Simulation summary

LDA (VWN) run on HfZrSe2Te2 [P2/m] finished: density of states within about 0.2 eV of the Fermi level = 0.192 states/eV per atom